| compound | space group | case | method | result |
|---|---|---|---|---|
| Sc3Cu2Cd | P4/mmm | - | PET-OMAD-S (machine-learned potential) | K_0 81 GPa |
| Fe5Sn | Cmmm | - | PET-OMat-S (machine-learned potential) | volume 13 A^3/atom |
| InSn4AuSb4 | P2 | under 6 GPa pressure | DFT (PBEsol) | volume 24 A^3/atom |
| HgCs2F6 | Fm-3m | - | DFT (PBEsol) | volume 21 A^3/atom |